Simulation summary

* clean TiN(100) surface, reaction C4H10O3P* + H2 → BuPO3H2 + H* at a full inhibitor layer of butylphosphonic acid (bound by BuPO3H2 → PC4H10O3* + ½ H2; 5.6 per nm²), 1.78 nm² cell: r²SCAN+rVV10 (remark: this method missed its lab check on layers' densities and losses; a higher saddle may lie on the way) E_TS − E(separated reactants) 2.65 eV, largest step barrier relative to a minimum on the path 1.45 eV
* amorphous WO3 with 4.1 OH/nm² (model of the native oxide on W), H2O adsorbed on a full inhibitor layer of 3-hexyne (bound by hexyne + H* → C6H11*; 2.7 per nm²), 1.46 nm² cell: HSE06-D3(BJ)//r²SCAN+rVV10 (remark: r2SCAN+rVV10 missed its lab check on layers' densities and losses; one patch of a glass that a learned potential made) molecular adsorption energy (negative if bound) -0.32 eV
* amorphous MoO3 with 4.1 OH/nm² (model of the native oxide on Mo), reaction O-H* + Ru(EtCp)(dmpd) → O-Ru(dmpd)* + EtCpH (Ru(EtCp)(dmpd) = (2,4-dimethylpentadienyl)(ethylcyclopentadienyl)ruthenium), 1.46 nm² cell: HSE06-D3(BJ)//r²SCAN+rVV10 (remark: r2SCAN+rVV10 missed its lab check on barriers; a spin crossing wasn't calculated; an approximate top, which may be no true saddle; an electron probably moves on adsorption; its electronic state is in doubt; one patch of a glass that a learned potential made; the adsorbed molecule is an ion; the path was followed in a higher electronic state) transition-state energy relative to the adsorbed state 1.83 eV
* amorphous HfO2 with 6.7 OH per nm², reaction [C4H9S]* + ZrCl4 → Cl* + [C4H9S]ZrCl3 at a full inhibitor layer of butanethiol (bound by BuSH + OH* → C4H9S* + H2O; 3.3 per nm²), less one molecule per cell,, 1.19 nm² cell: HSE06-D3(BJ)//r²SCAN+rVV10 (remark: not checked against measurements; from a constrained structure, not a true saddle; one patch of a glass that a learned potential made) E_TS − E(separated reactants) -1.39 eV, transition-state energy relative to the adsorbed state 0.54 eV
* disordered RuO2/Ru(0001) with 3.8 OH nm⁻², a stand-in for ruthenium's native oxide, bis(ethylcyclopentadienyl)ruthenium adsorbed on a full inhibitor layer of pyridine (bound by pyridine → pyridine*; 1.9 per nm²), 1.57 nm² cell, gas at 10 Pa: transition-state theory on optB88-vdW//r²SCAN+rVV10 (remark: not checked against measurements; its electronic state is in doubt; one patch of a glass that a learned potential made; the reference layer relaxed to a lower form; with estimated vibrations) log10 of the equilibrium fractional coverage by the intact molecule at 250 °C, ignoring reactions -1.8
* Cu (111), bare, RuO4 adsorbed on a full inhibitor layer of octylphosphonic acid (bound by OctPO3H2 → PC8H18O3* + ½ H2; 5.4 per nm²), 1.48 nm² cell: optB88-vdW//r²SCAN+rVV10 (remark: not checked against measurements) molecular adsorption energy (negative if bound) -0.44 eV
* W (110), bare, reaction CHO2* + H2O → HCOOH + OH* at a full inhibitor layer of HCOOH (bound by HCOOH → CHO2* + ½ H2; 7.4 per nm²), 1.48 nm² cell, gas at 10 Pa: transition-state theory on r²SCAN+rVV10 (remark: this method missed its lab check on layers' densities and losses; the loss may only thin the layer) log10 of the net rate per site in s⁻¹ at 150 °C, ignoring competing reactions -9.0, log10 of the net rate per site in s⁻¹ at 250 °C, ignoring competing reactions -6.1, log10 of the net rate per site in s⁻¹ at 350 °C, ignoring competing reactions -4.1, log10 of the net rate per site in s⁻¹ at 450 °C, ignoring competing reactions -2.6
* OH-covered wurtzite CoO(0001) (5.7 bridging OH/nm²) as a model for the native oxide on Co, tetrakis(dimethylamido)hafnium adsorbed on a full inhibitor layer of butylphosphonic acid (bound by BuPO3H2 → PC4H10O3* + H*; 2.8 per nm²), less one molecule per cell,, 1.40 nm² cell: transition-state theory on rev-vdW-DF2//r²SCAN+rVV10 (remark: not checked against measurements; this method nearly closes the oxide's gap; with estimated vibrations) molecular desorption activation energy from the local Arrhenius slope at 250 °C 0.97 eV, log10(k_des/s⁻¹) for molecular desorption at 150 °C 10.7, log10(k_des/s⁻¹) for molecular desorption at 250 °C 13.0